Computed values

We ran ωB97M-V//r2SCAN+rVV10 on AlMeCl2 adsorbed on bare Si(100), with buckled dimers (p(2×2)) (coverage 0.85 per nm², reacted: split into AlCl2 (on Si) and CH3 (on Si), 1 Al-C bond opened) (remark: the same calculation in r2SCAN+rVV10 missed its lab check; counts from the monomer, though the vapour can be largely dimers; other products may be lower) and found that its reactive adsorption energy E_ads vs. gas-phase adsorbate (more negative = stronger binding) is -2.66 eV. We ran r2SCAN+rVV10 on HCl adsorbed on hydroxylated monoclinic HfO2(001), with 7.6 bridging OH per nm² (coverage 0.95 per nm², reacted: split into Cl (on Hf) and H (on O), 1 Cl-H bond opened) (remark: not checked against measurements; other products may be lower) and found that its reactive adsorption energy E_ads vs. gas-phase adsorbate (more negative = stronger binding) is -1.60 eV. We ran rev-vdW-DF2//r2SCAN+rVV10 on C2H2 adsorbed on hydroxylated α-cristobalite SiO2(101) with 4.9 single Si–OH groups per nm² (coverage 0.61 per nm², reacted: C2H3O (with OH from the surface, on Si)) (remark: the same calculation in r2SCAN+rVV10 missed its lab check; other products may be lower) and found that its reactive adsorption energy E_ads vs. gas-phase adsorbate (more negative = stronger binding) is -0.77 eV. When ClF3 adsorbed on amorphous Al2O3 with 7.2 OH per nm² (coverage 0.90 per nm², reacted: split into OFCl (with O from the surface, unbound) and 2 × F (on Al), 2 Cl-F bonds opened) is calculated with r2SCAN+rVV10 (remark: not checked against measurements; one small patch, and a learned potential made the glass; the surface is metastable, as it has a lower form; other products may be lower), the reactive adsorption energy E_ads vs. gas-phase adsorbate (more negative = stronger binding) is -2.61 eV. We ran ωB97M-V//r2SCAN+rVV10 on SiH4 on non-hydrogen-terminated diamond(100)(2×1) with symmetric dimer rows (coverage 0.99 per nm², reacted: split into SiH3 (on C) and H (on C), 1 Si-H bond opened) (remark: the same calculation in r2SCAN+rVV10 missed its lab check; other products may be lower) and found that its reactive adsorption energy E_ads vs. gas-phase adsorbate (more negative = stronger binding) is -4.10 eV. We ran r2SCAN+rVV10 on AsH3 adsorbate on a clean RuAl(110) substrate (coverage 1.00 per nm², reacted: split into AsH (on Al and Ru) and 2 × H (on Ru), 2 As-H bonds opened) (remark: this method missed its lab check; other products may be lower) and found that its reactive adsorption energy E_ads vs. gas-phase adsorbate (more negative = stronger binding) is -3.65 eV. We ran vdW-DF2 on SiI4 adsorbed on bare Mo(110) (coverage 0.89 per nm², reacted: split into Si (on Mo) and 4 × I (on Mo), 4 I-Si bonds opened) (remark: the same calculation in r2SCAN+rVV10 missed its lab check) and found that its reactive adsorption energy E_ads vs. gas-phase adsorbate (more negative = stronger binding) is -6.82 eV. When ZnMe2 adsorbed on Ir(111), with a quarter layer of O in fcc hollows (2×2) (coverage 0.98 per nm², reacted: split into ZnCH3 (on Ir) and CH3 (on Ir), 1 Zn-C bond opened) is calculated with r2SCAN+rVV10 (remark: not checked against measurements), the reactive adsorption energy E_ads vs. gas-phase adsorbate (more negative = stronger binding) is -2.43 eV. We ran RPBE-D3//r2SCAN+rVV10 on an otherwise bare AlN(10-10) slab with adsorbed ClSiMe3 (coverage 1.08 per nm², reacted: split into SiC3H9 (on Al and N) and Cl (on Al), 1 Si-Cl bond opened) (remark: not checked against measurements; other products may be lower) and found that its reactive adsorption energy E_ads vs. gas-phase adsorbate (more negative = stronger binding) is -2.68 eV. When PCl3 on a (2×2)-O overlayer at hcp hollows on Ru(0001), θ_O = 1/4 ML (coverage 0.99 per nm², reacted: split into PCl (on O and Ru) and 2 × Cl (on Ru), 2 P-Cl bonds opened) is calculated with r2SCAN+rVV10 (remark: not checked against measurements; other products may be lower), the reactive adsorption energy E_ads vs. gas-phase adsorbate (more negative = stronger binding) is -4.30 eV. When MoO2Cl2 adsorbate on dimerized Si0.5Ge0.5(100), 2×1 reconstruction, every dimer atom carrying exactly one H (coverage 0.82 per nm², reacted: split into MoOHCl2 (with H from the surface, on Ge) and O (on Si), 1 Mo-O bond opened) is calculated with rev-vdW-DF2//r2SCAN+rVV10 (remark: not checked against measurements; one random arrangement of the alloy; other products may be lower), the reactive adsorption energy E_ads vs. gas-phase adsorbate (more negative = stronger binding) is -0.93 eV. When ZnEt2 adsorbed on Ge(100)-(2×1), with one Cl on each dimer atom (coverage 0.78 per nm², reacted: split into ZnC2H5Cl (with Cl from the surface, unbound) and C2H5 (on Ge), 1 Zn-C bond opened) is calculated with rev-vdW-DF2//r2SCAN+rVV10 (remark: not checked against measurements; other products may be lower), the reactive adsorption energy E_ads vs. gas-phase adsorbate (more negative = stronger binding) is -1.49 eV. We ran rev-vdW-DF2//r2SCAN+rVV10 on PH3 on a fluorinated rutile SnO2(110) slab with 4.7 terminal and 4.7 bridging F per square nanometre (coverage 0.78 per nm², reacted: PH3F (with F from the surface, on F)) (remark: not checked against measurements; electrons probably enter the slab's conduction band, so it's sensitive to the cell and method; depends on the slab's thickness; other products may be lower) and found that its reactive adsorption energy E_ads vs. gas-phase adsorbate (more negative = stronger binding) is -1.40 eV. When Sn(NMe2)4 adsorbed on bare cubic TaN(100), distorted (coverage 0.65 per nm², reacted: split into SnC6H18N3 (on Ta) and C2H6N (on Ta), 1 Sn-N bond opened) is calculated with r2SCAN+rVV10 (remark: this method missed its lab check; the thin slab distorts; the surface is metastable, as it has a lower form; other products may be lower), the reactive adsorption energy E_ads vs. gas-phase adsorbate (more negative = stronger binding) is -6.21 eV. When HCl adsorbed on hydroxylated β-Ga2O3(010), with 5.8 terminal OH and 5.8 bridging OH per nm² (coverage 0.73 per nm², reacted: split into Cl (on Ga) and H (on O), 1 Cl-H bond opened) is calculated with ωB97M-V//r2SCAN+rVV10 (remark: not checked against measurements; other products may be lower), the reactive adsorption energy E_ads vs. gas-phase adsorbate (more negative = stronger binding) is -1.39 eV. We ran vdW-DF2 on SiHMe3 adsorbed on bare W(110) (coverage 0.88 per nm², reacted: split into SiC3H9 (on W) and H (on W), 1 Si-H bond opened) (remark: the same calculation in r2SCAN+rVV10 missed its lab check; other products may be lower) and found that its reactive adsorption energy E_ads vs. gas-phase adsorbate (more negative = stronger binding) is -0.78 eV. We ran vdW-DF2 on EtCOOH adsorbed on bare NiSi(010), in the setting Pnma, whose b is the shortest axis (coverage 0.89 per nm², reacted: split into C3H5O (on Ni and Si) and OH (on Si), 1 C-O bond opened) (remark: not checked against measurements; the thin slab distorts; the surface is metastable, as it has a lower form; other products may be lower) and found that its reactive adsorption energy E_ads vs. gas-phase adsorbate (more negative = stronger binding) is -2.22 eV. When XeF2 on hydroxylated anatase TiO2(001) with 4.7 terminal OH per nm² (coverage 0.78 per nm², reacted: split into Xe (unbound) and 2 × F (on Ti), 2 Xe-F bonds opened) is calculated with RPBE-D3//r2SCAN+rVV10 (remark: not checked against measurements; the real surface's reconstruction is left out; other products may be lower), the reactive adsorption energy E_ads vs. gas-phase adsorbate (more negative = stronger binding) is -1.67 eV. We ran r2SCAN+rVV10 on MoO2Cl2 on pristine hexagonal wurtzite ZnO(10-10) (coverage 0.75 per nm², reacted: split into MoO2Cl (on O and Zn) and Cl (on Zn), 1 Mo-Cl bond opened) (remark: not checked against measurements; other products may be lower) and found that its reactive adsorption energy E_ads vs. gas-phase adsorbate (more negative = stronger binding) is -3.28 eV. We ran RPBE-D3//r2SCAN+rVV10 on adsorbed HF on a hydroxylated monoclinic ZrO2(-111) slab with 2.3 terminal OH, 2.3 bridging OH and 2.3 H2O per square nanometre (coverage 0.75 per nm², reacted: split into F (on Zr) and H (on O), 1 F-H bond opened) (remark: not checked against measurements; other products may be lower) and found that its reactive adsorption energy E_ads vs. gas-phase adsorbate (more negative = stronger binding) is -1.42 eV. When H2S adsorbed on bare β-Si3N4(0001) (coverage 0.67 per nm², reacted: split into SH (on Si) and H (on N), 1 S-H bond opened) is calculated with HSE06-D3//r2SCAN+rVV10 (remark: not checked against measurements; the surface is metastable, as it has a lower form; other products may be lower), the reactive adsorption energy E_ads vs. gas-phase adsorbate (more negative = stronger binding) is -3.50 eV. When SiH2Cl2 adsorbate on a clean In0.5Ga0.5As(110) substrate (coverage 0.69 per nm², reacted: split into SiH2Cl (on As) and Cl (on Ga), 1 Si-Cl bond opened) is calculated with rev-vdW-DF2//r2SCAN+rVV10 (remark: the same calculation in r2SCAN+rVV10 missed its lab check; the alloy is an ordered stand-in; other products may be lower), the reactive adsorption energy E_ads vs. gas-phase adsorbate (more negative = stronger binding) is -1.04 eV. We ran r2SCAN+rVV10 on CF3 adsorbate on a clean NiAl(110) substrate (coverage 1.08 per nm², reacted: split into CF2 (on Ni) and F (on Al), 1 C-F bond opened) (remark: this method missed its lab check; other products may be lower) and found that its reactive adsorption energy E_ads vs. gas-phase adsorbate (more negative = stronger binding) is -2.53 eV. We ran vdW-DF2 on EtCOOH adsorbed on bare CoSi2(111), ending in a Si-Co-Si trilayer (coverage 0.91 per nm², reacted: split into C3H5O (on Co and Si) and OH (on Si), 1 C-O bond opened) (remark: not checked against measurements; other products may be lower) and found that its reactive adsorption energy E_ads vs. gas-phase adsorbate (more negative = stronger binding) is -1.05 eV.